Computed values

Within PBE0-D3(BJ), the gas-phase reaction BCl2(OiPr) → BHCl2 + Me2CO (remark: not checked against measurements) is found to have a reaction enthalpy at 298 K of 191.3 kJ mol⁻¹ and a ΔS_rxn at 298 K and 1 bar of 176 J/(mol K).

Within ωB97M(2)//PBE0-D3(BJ), the gas-phase reaction GeH3(NHMe) → GeH4 + HN=CH2 (remark: not checked against measurements) is found to have a reaction enthalpy at 298 K of 101.1 kJ mol⁻¹.

the gas-phase reaction SiCl3OCH(CH2N(CH3)2)(CH3) → CH3CHCHN(CH3)CH3 + SiCl3OH was studied in CCSD(T)//PBE0-D3(BJ) (remark: not checked against measurements), where its reaction enthalpy at 298 K equals 51.2 kJ mol⁻¹.

Within r2SCAN-D4//ωB97X-D3(BJ), the gas-phase ligand exchange Mo(N(CH3)2)4 + Al(CH3)2Cl → Mo(N(CH3)2)3Cl + Al(N(CH3)2)(CH3)2 (remark: not checked against measurements) is found to have an enthalpy of reaction at 298 K of 8.6 kJ mol⁻¹.

Within r2SCAN-D4//PBE0-D3(BJ), the gas-phase reaction WO2I2 → WO2I + I (remark: not checked against measurements) is found to have a reaction enthalpy at 298 K of 315.9 kJ mol⁻¹.

the gas-phase reaction Al(CH2CHCH2)I2 → AlI + CH2CHCH2I was studied in r2SCAN+rVV10//PBE0-D3(BJ) (remark: not checked against measurements), where its reaction enthalpy at 298 K equals 275.2 kJ mol⁻¹.

Within PW6B95-D3(BJ)//ωB97X-D3(BJ) (ωB97X-V for some structures), the gas-phase oxidative addition of SiH2Cl2 to Ru(C6H6) to form Ru(SiH2Cl)(C6H6)Cl (remark: the same calculation in ωB97M-V missed its lab check on transition metals' reaction enthalpies) is found to have an enthalpy of reaction at 298 K of -195.5 kJ mol⁻¹.

Within PBE0-D3(BJ), the gas-phase reaction ZrMe4 + H2O → ZrMe3(OH) + CH4 (remark: not checked against measurements) is found to have a reaction enthalpy at 298 K of -179.6 kJ mol⁻¹ and a ΔS_rxn at 298 K and 1 bar of 8 J/(mol K).

Within CCSD(T)//PBE0-D3(BJ), the gas-phase reaction Ge(iBu)Cl3 → GeHCl3 + Me2C=CH2 (remark: not checked against measurements) is found to have a reaction enthalpy at 298 K of 124.4 kJ mol⁻¹.

gas-phase Si2H6 activation by Ir(acac)(CO)2 via oxidative addition to form Ir(SiH3)2(acac)(CO)2 (acac: acetylacetonate) was studied in PBE0-D3(BJ)//ωB97X-D3(BJ) (remark: the same calculation in ωB97M-V missed its lab check on transition metals' reaction enthalpies), where its enthalpy of reaction at 298 K equals -61.7 kJ mol⁻¹.

Within PBE0-D3(BJ), the gas-phase reaction Al(C2H5)2(CH3O) → AlH(C2H5)2 + HCHO (remark: not checked against measurements) is found to have a reaction enthalpy at 298 K of 230.9 kJ mol⁻¹ and a ΔS_rxn (298 K, 1 bar) of 152 J/(mol K).

the gas-phase protolysis Cu(iPr-amd) + N2H4 → Cu(NH2NH) + HiPr-amd (HiPr-amd: N,N'-diisopropylacetamidine, iPr-amd: N,N'-diisopropylacetamidinate) was studied in PW6B95-D3(BJ)//ωB97X-D3(BJ) (remark: the same calculation in ωB97M-V missed its lab check on transition metals' reaction enthalpies), where its enthalpy of reaction at 298 K equals 71.2 kJ mol⁻¹.

the gas-phase reaction Ir(allyl)(cod) + H2 → IrH(cod) + propene (cod: 1,5-cyclooctadiene) was studied in ωB97M(2)//PBE0-D3(BJ) (remark: not checked against measurements), where its reaction enthalpy at 298 K equals 135.2 kJ mol⁻¹.

Within PBE0-D3(BJ), the gas-phase reaction CH3CH(CH3)CH(CH3)CH3 → CH3CH(CH3)CHCH3 + CH3 (remark: not checked against measurements) is found to have a reaction enthalpy at 298 K of 349.4 kJ mol⁻¹ and a ΔS_rxn (298 K, 1 bar) of 191 J/(mol K).

the gas-phase reaction Al(N(CH3)2)3 → Al(N(CH3)2)2 + N(CH3)2 was studied in CCSD(T)//PBE0-D3(BJ) (remark: not checked against measurements), where its reaction enthalpy at 298 K equals 390.1 kJ mol⁻¹.

the gas-phase reaction HfH4 + H2S → HfH3(SH) + H2 was studied in CCSD(T)//PBE0-D3(BJ) (remark: not checked against measurements), where its reaction enthalpy at 298 K equals -146.8 kJ mol⁻¹.

the gas-phase reaction HF + Si(OH)3(Si(OH)3) → SiH(OH)3 + SiF(OH)3 (second reactant: a molecular model of an oxygen vacancy, which is an Si-Si bond; surface modeled: silica) was studied in CCSD(T)//ωB97X-D3(BJ) (remark: not checked against measurements), where its enthalpy of reaction at 298 K equals -179.9 kJ mol⁻¹.

the homogeneous gas reaction ScCl3 + SiCl3 → ScCl2 + SiCl4 (abstraction route) was studied in PBE0-D3(BJ)//ωB97X-D3(BJ) (remark: the same calculation in ωB97M-V missed its lab check on transition metals' reaction enthalpies), where its enthalpy of reaction at 298 K equals 51.7 kJ mol⁻¹.

Within PBE0-D3(BJ), the gas-phase reaction SiCl3OCH(CH2N(CH3)2)(CH3) → SiCl3OCH(CH2NCH3)(CH3) + CH3 (remark: not checked against measurements) is found to have a reaction enthalpy at 298 K of 301.7 kJ mol⁻¹ and a ΔS_rxn (298 K, 1 bar) of 169 J/(mol K).

Within r2SCAN-D4//PBE0-D3(BJ), the gas-phase reaction AlH2(N(CH3)2) → AlH3 + CH3NCH2 (remark: the same calculation in ωB97M-V missed its lab check) is found to have a reaction enthalpy at 298 K of 198.3 kJ mol⁻¹.

the gas-phase reaction Ta((CH3)3CN)(N(CH3)2)3 → Ta((CH3)3CN)(CH3NCH2)(N(CH3)2) + HN(CH3)2 was studied in PBE0-D3(BJ) (remark: not checked against measurements), where its reaction enthalpy at 298 K equals 263.4 kJ mol⁻¹ and its ΔS_rxn (298 K, 1 bar) equals 185 J/(mol K).

the gas-phase reaction GeMe3(NiPr2) → GeHMe3 + iPrN=CMe2 was studied in r2SCAN-D4//PBE0-D3(BJ) (remark: not checked against measurements), where its reaction enthalpy at 298 K equals 61.5 kJ mol⁻¹.

the gas-phase reaction Nb(N(CH3)2)5 → Nb(CH3NCH2)(N(CH3)2)3 + HN(CH3)2 was studied in r2SCAN-D4//PBE0-D3(BJ) (remark: not checked against measurements), where its reaction enthalpy at 298 K equals 81.9 kJ mol⁻¹.

the gas-phase reaction Rh(allyl)(chd) + H2 → RhH(chd) + propene (chd: 1,3-cyclohexadiene) was studied in ωB97M(2)//PBE0-D3(BJ) (remark: not checked against measurements), where its reaction enthalpy at 298 K equals 133.7 kJ mol⁻¹.

the gas-phase reaction Ga(iPr)3 + NH3 → Ga(iPr)2(NH2) + C3H8 was studied in CCSD(T)//PBE0-D3(BJ) (remark: not checked against measurements), where its reaction enthalpy at 298 K equals -75.8 kJ mol⁻¹.

Within r2SCAN-D4//ωB97X-D3(BJ), oxygen atom transfer between CrO2Cl2 and CO to give CrOCl2 and CO2 in the gas phase (remark: the same calculation in ωB97M-V missed its lab check on transition metals' reaction enthalpies) is found to have an enthalpy of reaction at 298 K of -128.4 kJ mol⁻¹.

Within PBE0-D3(BJ)//ωB97X-D3(BJ), the exchange reaction SiHCl3(g) + Zn(C2H5)2(g) → SiCl3CH2CH3(g) + ZnH(C2H5)(g) (remark: not checked against measurements) is found to have an enthalpy of reaction at 298 K of -49.0 kJ mol⁻¹.

Within optB88-vdW//PBE0-D3(BJ), the gas-phase reaction SiH2Cl2 → SiHCl2 + H (remark: not checked against measurements) is found to have a reaction enthalpy at 298 K of 367.7 kJ mol⁻¹.

Within CCSD(T)//ωB97X-D3(BJ), the exchange reaction WCl6(g) + Al(C2H5)3(g) → W(C2H5)Cl5(g) + Al(C2H5)2Cl(g) (remark: not checked against measurements) is found to have an enthalpy of reaction at 298 K of -90.7 kJ mol⁻¹.

the gas-phase insertion reaction of SiCl2 with MoF5 giving Mo(SiCl2F)F4 was studied in r2SCAN-D4//ωB97X-D3(BJ) (remark: the same calculation in ωB97M-V missed its lab check on transition metals' reaction enthalpies), where its enthalpy of reaction at 298 K equals -205.9 kJ mol⁻¹.

the gas-phase reaction Si(CH3)3(NHSi(CH3)3) + SiH3NHSiH3 → Si(CH3)3(N(SiH3)2) + Si(CH3)3(NH2) (second reactant: a molecular model of an imide bridge; surface modeled: silicon nitride) was studied in PBE0-D3(BJ)//ωB97X-D3(BJ) (remark: not checked against measurements), where its enthalpy of reaction at 298 K equals -4.6 kJ mol⁻¹.

Within r2SCAN-D4//PBE0-D3(BJ), the gas-phase reaction SbH2(OH) → SbH + H2O (remark: not checked against measurements) is found to have a reaction enthalpy at 298 K of 86.5 kJ mol⁻¹.